First-principles data

When the gas-phase protolysis Si(CH3)(N(CH3)2)(NH2)2 + NH3 → Si(N(CH3)2)(NH2)3 + CH4 is calculated with transition-state theory with Eckart tunneling on r2SCAN-D4//ωB97X-D3(BJ) (remark: the same calculation in ωB97M-V missed its lab check on rates), the log₁₀ of the rate coefficient in cm³ molecule⁻¹ s⁻¹ at 100 °C in the high-pressure limit is -38.0, the log₁₀ of the rate coefficient in cm³ molecule⁻¹ s⁻¹ at 200 °C in the high-pressure limit is -33.1, the log₁₀ of the rate coefficient in cm³ molecule⁻¹ s⁻¹ at 300 °C in the high-pressure limit is -29.7 and the log₁₀ of the rate coefficient in cm³ molecule⁻¹ s⁻¹ at 400 °C in the high-pressure limit is -27.4. When the ligand-exchange pathway from TaI5 + SiH(CH3)3 to TaHI4 + SiI(CH3)3 in the gas phase is calculated with transition-state theory with Eckart tunneling on r2SCAN-D4//ωB97X-D3(BJ) (remark: not checked against measurements), the log₁₀ of the rate coefficient in cm³ molecule⁻¹ s⁻¹ at 100 °C in the high-pressure limit is -22.8, the log₁₀ of the rate coefficient in cm³ molecule⁻¹ s⁻¹ at 200 °C in the high-pressure limit is -21.2, the log₁₀ of the rate coefficient in cm³ molecule⁻¹ s⁻¹ at 300 °C in the high-pressure limit is -20.2 and the log₁₀ of the rate coefficient in cm³ molecule⁻¹ s⁻¹ at 400 °C in the high-pressure limit is -19.4. We ran transition-state theory with Eckart tunneling on PBE0-D3(BJ)//ωB97X-D3(BJ) on the ligand-exchange pathway from GaH(C2H5)2 + SiH4 to GaH2(C2H5) + SiH3CH2CH3 in the gas phase (remark: not checked against measurements) and found that its log₁₀ of the rate coefficient in cm³ molecule⁻¹ s⁻¹ at 100 °C in the high-pressure limit is -28.4, its log₁₀ of the rate coefficient in cm³ molecule⁻¹ s⁻¹ at 200 °C in the high-pressure limit is -25.3, its log₁₀ of the rate coefficient in cm³ molecule⁻¹ s⁻¹ at 300 °C in the high-pressure limit is -23.3 and its log₁₀ of the rate coefficient in cm³ molecule⁻¹ s⁻¹ at 400 °C in the high-pressure limit is -21.9. When the gas-phase insertion SiH2Cl2 + SiHCl → SiH2ClSiHCl2 is calculated with transition-state theory with Eckart tunneling on ωB97M-V//ωB97X-D3(BJ) (remark: this method missed its lab check on rates; overstated, as the saddle lies below the reactants; may be far slower at low pressure), the log₁₀ of the rate coefficient in cm³ molecule⁻¹ s⁻¹ at 100 °C in the high-pressure limit is -15.2, the log₁₀ of the rate coefficient in cm³ molecule⁻¹ s⁻¹ at 200 °C in the high-pressure limit is -15.0, the log₁₀ of the rate coefficient in cm³ molecule⁻¹ s⁻¹ at 300 °C in the high-pressure limit is -14.9 and the log₁₀ of the rate coefficient in cm³ molecule⁻¹ s⁻¹ at 400 °C in the high-pressure limit is -14.7. We ran transition-state theory with Eckart tunneling on CCSD(T)//ωB97X-D3(BJ) on the homogeneous gas-phase protolytic reaction between SiH2Cl2 and HBr producing SiH2BrCl and HCl (remark: the same calculation in ωB97M-V missed its lab check on rates; its basis overbinds saddles with such heavy atoms, so the barrier is probably too low) and found that its log₁₀ of the rate coefficient in cm³ molecule⁻¹ s⁻¹ at 100 °C in the high-pressure limit is -34.5, its log₁₀ of the rate coefficient in cm³ molecule⁻¹ s⁻¹ at 200 °C in the high-pressure limit is -29.9, its log₁₀ of the rate coefficient in cm³ molecule⁻¹ s⁻¹ at 300 °C in the high-pressure limit is -26.9 and its log₁₀ of the rate coefficient in cm³ molecule⁻¹ s⁻¹ at 400 °C in the high-pressure limit is -24.7. When the gas-phase reaction Mo(MeCp)(CO)(NO) + Si(OH)(OSiH3)3 → MoH(OSi(OSiH3)3)(MeCp)(CO)(NO) (second reactant: a molecular model of a lone silanol; surface modeled: silica) is calculated with transition-state theory with Eckart tunneling on PBE0-D3(BJ)//ωB97X-D3(BJ) (remark: not checked against measurements; overstated, as the saddle lies below the reactants), the log₁₀ of the rate coefficient in cm³ molecule⁻¹ s⁻¹ at 100 °C in the high-pressure limit is -12.2, the log₁₀ of the rate coefficient in cm³ molecule⁻¹ s⁻¹ at 200 °C in the high-pressure limit is -13.4, the log₁₀ of the rate coefficient in cm³ molecule⁻¹ s⁻¹ at 300 °C in the high-pressure limit is -14.2 and the log₁₀ of the rate coefficient in cm³ molecule⁻¹ s⁻¹ at 400 °C in the high-pressure limit is -14.7. When the gas-phase addition WOCl4 + H2S → W(OH)(SH)Cl4 is calculated with transition-state theory with Eckart tunneling on ωB97M-V//ωB97X-D3(BJ) (remark: not checked against measurements; may be far slower at low pressure), the log₁₀ of the rate coefficient in cm³ molecule⁻¹ s⁻¹ at 100 °C in the high-pressure limit is -29.8, the log₁₀ of the rate coefficient in cm³ molecule⁻¹ s⁻¹ at 200 °C in the high-pressure limit is -26.4, the log₁₀ of the rate coefficient in cm³ molecule⁻¹ s⁻¹ at 300 °C in the high-pressure limit is -24.2 and the log₁₀ of the rate coefficient in cm³ molecule⁻¹ s⁻¹ at 400 °C in the high-pressure limit is -22.5. We ran transition-state theory with Eckart tunneling on r2SCAN-D4//ωB97X-D3(BJ) on the gas-phase reaction MoH2Cp2 + HOSiH2OSiH2OH → MoH(OSiH2OSiH2OH)Cp2 + H2 (path: direct proton transfer from the second OH; second reactant: a molecular model of a pair of neighbouring silanols; surface modeled: silica) (remark: not checked against measurements) and found that its log₁₀ of the rate coefficient in cm³ molecule⁻¹ s⁻¹ at 100 °C in the high-pressure limit is -36.4, its log₁₀ of the rate coefficient in cm³ molecule⁻¹ s⁻¹ at 200 °C in the high-pressure limit is -32.2, its log₁₀ of the rate coefficient in cm³ molecule⁻¹ s⁻¹ at 300 °C in the high-pressure limit is -29.4 and its log₁₀ of the rate coefficient in cm³ molecule⁻¹ s⁻¹ at 400 °C in the high-pressure limit is -27.4. We ran transition-state theory with Eckart tunneling on r2SCAN-D4//ωB97X-D3(BJ) on the gas-phase ligand-exchange reaction V(N(CH3)2)4 + Si2H6 → VH(N(CH3)2)3 + CH3N(CH3)SiH2SiH3 (remark: not checked against measurements) and found that its log₁₀ of the rate coefficient in cm³ molecule⁻¹ s⁻¹ at 100 °C in the high-pressure limit is -22.5, its log₁₀ of the rate coefficient in cm³ molecule⁻¹ s⁻¹ at 200 °C in the high-pressure limit is -21.0, its log₁₀ of the rate coefficient in cm³ molecule⁻¹ s⁻¹ at 300 °C in the high-pressure limit is -20.0 and its log₁₀ of the rate coefficient in cm³ molecule⁻¹ s⁻¹ at 400 °C in the high-pressure limit is -19.3. We ran transition-state theory with Eckart tunneling on CCSD(T)//ωB97X-D3(BJ) on the gas-phase oxidative addition Rh(EtCp) + CH4 → RhH(EtCp)(CH3) (remark: the same calculation in ωB97M-V missed its lab check on rates; needs a change of spin, so may be far slower; may be far slower at low pressure; a path in another spin may be far faster; its basis overbinds saddles with such heavy atoms, so the barrier is probably too low) and found that its log10 k_HPL (singlet pathway, T = 100 °C, k in cm³/molecule/s) is -10.9, its log10 k_HPL (singlet pathway, T = 200 °C, k in cm³/molecule/s) is -11.4, its log10 k_HPL (singlet pathway, T = 300 °C, k in cm³/molecule/s) is -11.7 and its log10 k_HPL (singlet pathway, T = 400 °C, k in cm³/molecule/s) is -11.9. We ran transition-state theory with Eckart tunneling on ωB97M-V//ωB97X-D3(BJ) on the gas-phase reaction Hf(N(CH3)2)3Cp + SiH3NHSiH3 → Hf(N(SiH3)2)(N(CH3)2)3 + CpH (second reactant: a molecular model of an imide bridge; surface modeled: silicon nitride) (remark: not checked against measurements) and found that its log₁₀ of the rate coefficient in cm³ molecule⁻¹ s⁻¹ at 300 °C in the high-pressure limit is -25.9. When the homogeneous gas-phase protolytic reaction between InH(CH3)2 and H2 producing InH2(CH3) and CH4 is calculated with transition-state theory with Eckart tunneling on PW6B95-D3(BJ)//ωB97X-D3(BJ) (remark: the same calculation in ωB97M-V missed its lab check on rates), the log₁₀ of the rate coefficient in cm³ molecule⁻¹ s⁻¹ at 100 °C in the high-pressure limit is -31.1, the log₁₀ of the rate coefficient in cm³ molecule⁻¹ s⁻¹ at 200 °C in the high-pressure limit is -27.2, the log₁₀ of the rate coefficient in cm³ molecule⁻¹ s⁻¹ at 300 °C in the high-pressure limit is -24.6 and the log₁₀ of the rate coefficient in cm³ molecule⁻¹ s⁻¹ at 400 °C in the high-pressure limit is -22.7. We ran transition-state theory with Eckart tunneling on PW6B95-D3(BJ)//ωB97X-D3(BJ) on the homogeneous gas-phase protolytic reaction between HfCl3F and HF producing HfCl2F2 and HCl (remark: the same calculation in ωB97M-V missed its lab check on rates) and found that its log₁₀ of the rate coefficient in cm³ molecule⁻¹ s⁻¹ at 100 °C in the high-pressure limit is -13.2, its log₁₀ of the rate coefficient in cm³ molecule⁻¹ s⁻¹ at 200 °C in the high-pressure limit is -13.1, its log₁₀ of the rate coefficient in cm³ molecule⁻¹ s⁻¹ at 300 °C in the high-pressure limit is -13.1 and its log₁₀ of the rate coefficient in cm³ molecule⁻¹ s⁻¹ at 400 °C in the high-pressure limit is -13.0. When the silylation channel of the gas-phase RuF5 + SiHCl3 reaction leading to Ru(SiCl3)F4 + HF is calculated with transition-state theory with Eckart tunneling on PBE0-D3(BJ)//ωB97X-D3(BJ) (remark: not checked against measurements; a far lower saddle may exist), the log₁₀ of the rate coefficient in cm³ molecule⁻¹ s⁻¹ at 100 °C in the high-pressure limit is -22.6, the log₁₀ of the rate coefficient in cm³ molecule⁻¹ s⁻¹ at 200 °C in the high-pressure limit is -21.1, the log₁₀ of the rate coefficient in cm³ molecule⁻¹ s⁻¹ at 300 °C in the high-pressure limit is -20.0 and the log₁₀ of the rate coefficient in cm³ molecule⁻¹ s⁻¹ at 400 °C in the high-pressure limit is -19.2. When the abstraction reaction GeH4 + O → GeH3 + OH in the gas phase is calculated with transition-state theory with Eckart tunneling on CCSD(T)//ωB97X-D3(BJ) (remark: this method's rates of abstraction were about tenfold off measurements; its basis overbinds saddles with such heavy atoms, so the barrier is probably too low), the log₁₀ of the rate coefficient in cm³ molecule⁻¹ s⁻¹ at 100 °C in the high-pressure limit is -12.5, the log₁₀ of the rate coefficient in cm³ molecule⁻¹ s⁻¹ at 200 °C in the high-pressure limit is -12.0, the log₁₀ of the rate coefficient in cm³ molecule⁻¹ s⁻¹ at 300 °C in the high-pressure limit is -11.7 and the log₁₀ of the rate coefficient in cm³ molecule⁻¹ s⁻¹ at 400 °C in the high-pressure limit is -11.4. When the gas-phase protolysis SiH2ClF + HF → SiH2F2 + HCl is calculated with transition-state theory with Eckart tunneling on PBE0-D3(BJ)//ωB97X-D3(BJ) (remark: the same calculation in ωB97M-V missed its lab check on rates), the log₁₀ of the rate coefficient in cm³ molecule⁻¹ s⁻¹ at 100 °C in the high-pressure limit is -25.6, the log₁₀ of the rate coefficient in cm³ molecule⁻¹ s⁻¹ at 200 °C in the high-pressure limit is -22.9, the log₁₀ of the rate coefficient in cm³ molecule⁻¹ s⁻¹ at 300 °C in the high-pressure limit is -21.1 and the log₁₀ of the rate coefficient in cm³ molecule⁻¹ s⁻¹ at 400 °C in the high-pressure limit is -19.9. We ran transition-state theory with Eckart tunneling on PBE0-D3(BJ)//ωB97X-D3(BJ) on the gas-phase oxidative addition CuCp + CH3CH2I → Cu(C2H5)CpI (remark: the same calculation in ωB97M-V missed its lab check on rates; overstated, as the saddle lies below the reactants; may be far slower at low pressure; backside and radical paths weren't searched) and found that its log₁₀ of the rate coefficient in cm³ molecule⁻¹ s⁻¹ at 100 °C in the high-pressure limit is -9.6, its log₁₀ of the rate coefficient in cm³ molecule⁻¹ s⁻¹ at 200 °C in the high-pressure limit is -9.6, its log₁₀ of the rate coefficient in cm³ molecule⁻¹ s⁻¹ at 300 °C in the high-pressure limit is -9.9 and its log₁₀ of the rate coefficient in cm³ molecule⁻¹ s⁻¹ at 400 °C in the high-pressure limit is -10.4. We ran transition-state theory with Eckart tunneling on PW6B95-D3(BJ)//ωB97X-D3(BJ) on the gas-phase ligand exchange Ir(acac)(cod) + TiCl4 → Ir(cod)Cl + Ti(acac)Cl3 (acac: acetylacetonate, cod: 1,5-cyclooctadiene) (remark: not checked against measurements; overstated, as the saddle lies below the reactants) and found that its log₁₀ of the rate coefficient in cm³ molecule⁻¹ s⁻¹ at 100 °C in the high-pressure limit is -14.4, its log₁₀ of the rate coefficient in cm³ molecule⁻¹ s⁻¹ at 200 °C in the high-pressure limit is -14.7, its log₁₀ of the rate coefficient in cm³ molecule⁻¹ s⁻¹ at 300 °C in the high-pressure limit is -14.9 and its log₁₀ of the rate coefficient in cm³ molecule⁻¹ s⁻¹ at 400 °C in the high-pressure limit is -15.1. We ran transition-state theory with Eckart tunneling on PBE0-D3(BJ)//ωB97X-D3(BJ) on the gas-phase ligand exchange TiH(N(CH3)2)2Cl + SiH4 → TiH2(N(CH3)2)2 + SiH3Cl (remark: not checked against measurements; a lower saddle may exist; one step's saddle wasn't found in DFT) and found that its log₁₀ of the rate coefficient in cm³ molecule⁻¹ s⁻¹ at 100 °C in the high-pressure limit is -29.5, its log₁₀ of the rate coefficient in cm³ molecule⁻¹ s⁻¹ at 200 °C in the high-pressure limit is -26.2, its log₁₀ of the rate coefficient in cm³ molecule⁻¹ s⁻¹ at 300 °C in the high-pressure limit is -24.1 and its log₁₀ of the rate coefficient in cm³ molecule⁻¹ s⁻¹ at 400 °C in the high-pressure limit is -22.6. When the ligand-exchange pathway from SiH2I2 + Al(CH3)2Cl to SiHClI2 + AlH(CH3)2 in the gas phase is calculated with transition-state theory with Eckart tunneling on ωB97M-V//ωB97X-D3(BJ) (remark: not checked against measurements), the log₁₀ of the rate coefficient in cm³ molecule⁻¹ s⁻¹ at 100 °C in the high-pressure limit is -26.7, the log₁₀ of the rate coefficient in cm³ molecule⁻¹ s⁻¹ at 200 °C in the high-pressure limit is -24.3, the log₁₀ of the rate coefficient in cm³ molecule⁻¹ s⁻¹ at 300 °C in the high-pressure limit is -22.7 and the log₁₀ of the rate coefficient in cm³ molecule⁻¹ s⁻¹ at 400 °C in the high-pressure limit is -21.6. We ran transition-state theory with Eckart tunneling on CCSD(T)//ωB97X-D3(BJ) on the ligand-exchange pathway from RuCl4 + SiH2Cl2 to RuHCl3 + SiHCl3 in the gas phase (remark: not checked against measurements; a ground state's spin is unsure; its basis overbinds saddles with such heavy atoms, so the barrier is probably too low) and found that its log₁₀ of the rate coefficient in cm³ molecule⁻¹ s⁻¹ at 100 °C in the high-pressure limit is -23.3, its log₁₀ of the rate coefficient in cm³ molecule⁻¹ s⁻¹ at 200 °C in the high-pressure limit is -21.6, its log₁₀ of the rate coefficient in cm³ molecule⁻¹ s⁻¹ at 300 °C in the high-pressure limit is -20.4 and its log₁₀ of the rate coefficient in cm³ molecule⁻¹ s⁻¹ at 400 °C in the high-pressure limit is -19.6. When the gas-phase silylation Ni(Me-amd)2 + Si2H6 → Ni(Me-amd)(SiH3) + SiH3N(C(CH3)(NCH3))(CH3) (Me-amd: N,N'-dimethylacetamidinate) is calculated with transition-state theory with Eckart tunneling on r2SCAN-D4//ωB97X-D3(BJ) (remark: not checked against measurements; needs a change of spin, so may be far slower; another path, which needs no crossing of spins, may set the rate; a far lower saddle may exist; another path may be far faster), the common logarithm of the limiting high-pressure second-order rate constant in cm³/(molecule·s) at 100 °C via the triplet pathway is -20.2, the common logarithm of the limiting high-pressure second-order rate constant in cm³/(molecule·s) at 200 °C via the triplet pathway is -19.0, the common logarithm of the limiting high-pressure second-order rate constant in cm³/(molecule·s) at 300 °C via the triplet pathway is -18.1 and the common logarithm of the limiting high-pressure second-order rate constant in cm³/(molecule·s) at 400 °C via the triplet pathway is -17.5. We ran transition-state theory with Eckart tunneling on PBE0-D3(BJ)//ωB97X-D3(BJ) on the homogeneous gas-phase protolytic reaction between Mo(CH3O)2Cl3 and CH3OH producing Mo(CH3O)3Cl2 and HCl (remark: the same calculation in ωB97M-V missed its lab check on rates; overstated, as the saddle lies below the reactants) and found that its log₁₀ of the rate coefficient in cm³ molecule⁻¹ s⁻¹ at 100 °C in the high-pressure limit is -13.5, its log₁₀ of the rate coefficient in cm³ molecule⁻¹ s⁻¹ at 200 °C in the high-pressure limit is -13.8, its log₁₀ of the rate coefficient in cm³ molecule⁻¹ s⁻¹ at 300 °C in the high-pressure limit is -14.0 and its log₁₀ of the rate coefficient in cm³ molecule⁻¹ s⁻¹ at 400 °C in the high-pressure limit is -14.0. When the homogeneous gas-phase protolytic reaction between SiCl(CH3)2(OCH3) and CH3OH producing SiCl(CH3)(OCH3)2 and CH4 is calculated with transition-state theory with Eckart tunneling on ωB97M-V//ωB97X-D3(BJ) (remark: this method missed its lab check on rates), the log₁₀ of the rate coefficient in cm³ molecule⁻¹ s⁻¹ at 100 °C in the high-pressure limit is -36.8, the log₁₀ of the rate coefficient in cm³ molecule⁻¹ s⁻¹ at 200 °C in the high-pressure limit is -32.4, the log₁₀ of the rate coefficient in cm³ molecule⁻¹ s⁻¹ at 300 °C in the high-pressure limit is -29.4 and the log₁₀ of the rate coefficient in cm³ molecule⁻¹ s⁻¹ at 400 °C in the high-pressure limit is -27.3.